Simulation summary

Within DFT-PBEsol, the Ti_n cluster (n = 3) on a clean wurtzite ZnO(10-10) slab (lowest form found, including any reaction with the surface) (remark: the same calculation in r2SCAN+rVV10 missed its lab check; may include a change of the surface itself; an atom lies within the surface; it reacts with the surface, and a lower structure may well be missing) is found to have an island binding energy per atom with respect to well-separated adatoms (> 0 if bound) of -0.33 eV and an energy per atom relative to the bulk metal of -2.43 eV. Ta6 supported on trimethylsilylated α-cristobalite SiO2(101) with OSiMe3 and OH surface densities of 2.4 and 2.4 nm⁻², respectively (lowest form found, unreacted with the surface) was studied in HSE06+D3(BJ)//r2SCAN+rVV10 (remark: the same calculation in r2SCAN+rVV10 missed its lab check; an atom lies within the surface; may include a change of the surface itself; rests on an intact structure that is metastable against reacting with the surface), where its island binding energy per atom with respect to well-separated adatoms (> 0 if bound) equals 4.08 eV.